[HSE06] SiAsS (P-1): theoretical least direct gap = 2.53 eV
[HSE06] AlMo4S8 (F-43m): theoretical least direct gap = 1.11 eV